{"compound": "HgNaAs3O6", "space_group": "No. 146", "method": "DFT (PBEsol)", "remark": "doubtful", "electron effective mass [m₀]": 1.09}
{"compound": "InAlO3 (indium aluminum oxide)", "space_group": "No. 140", "method": "MS2", "electron effective mass [m₀]": 0.21}